HISS run on Cu₅Ag (P6̄m2) finished: computed band gap = 0.0 eV
v2-sregTM run on magnesium telluride (R3̄m) finished: computed band gap = 2.2 eV [lab value: MgTe (phase not stated): band gap 3.6 eV]
r2SCAN run on Fr₂Ag₅AuS₄ (C2/m) finished: transverse speed of sound in a polycrystal = 1.095 km/s, elastic Debye temperature = 114.1 K
HSE06 run on Ga₅N₂As₃ (Imm2) finished: volume = 18 Å³ per atom
revTPSS run on cobalt phosphosulfide (Pmn2₁), +1% uniaxial strain along [100] finished: volume = 13 Å³ per atom
PET-OMat-S (machine-learned potential) run on MgTiIrIn (F4̄3m) finished: lowest optical phonon at the zone centre (negative if imaginary) = 133.2 cm⁻¹
optB88-vdW run on Ba2SrSc (P4mm) finished: formation energy = 0.2 eV per atom
EAM (force field) run on A15 Ta₃Pt finished: shear modulus (Hill average) = 51.15 GPa, Young's modulus (Hill average) = 140.0 GPa, elastic constant C11 = 301.0 GPa, elastic constant C12 = 115.0 GPa, elastic constant C44 = 33.49 GPa, Poisson's ratio (Hill average) = 0.368
HSE06 run on W₂CoNi (Pmm2) finished: volume = 13 Å³ per atom
r²SCAN+rVV10 run on CdMnTe₂ (Pmm2) (remark: not the ground state) finished: volume = 33 Å³ per atom
TASK run on Be3ZnSe4 (P-43m), at 4 GPa finished: computed smallest direct gap = 3.915 eV
PBEsol run on Re₅Ga (Cmmm) finished: elastic Debye temperature = 279.8 K
PBE0@PBE run on SiSn (P6₃mc), at 4 GPa finished: computed smallest direct gap = 1.523 eV
PBEsol on HSE06 bands + SOC run on ZrSiC₂ (P6₃mc) finished: electron mobility at 300 K (mean over directions) = 261.1 cm²/(V s), electron mobility at 300 K (in the basal plane) = 254.6 cm²/(V s), electron mobility at 300 K (along c) = 273.9 cm²/(V s), electron mobility at 300 K (in the strained plane, on average) = 254.6 cm²/(V s), electron mobility at 300 K (normal to the strained plane) = 273.9 cm²/(V s), hole mobility at 300 K (mean over directions) = 177.2 cm²/(V s)
HSE06 run on Be2Sn2PAs3 (C2), +3% biaxial strain in the (001) plane finished: lowest optical phonon at the zone centre (negative if imaginary) = 91.06 cm⁻¹
r²SCAN+rVV10 run on FePtNi₁₀ (C2/m) finished: net magnetic moment = 0.9 μB per atom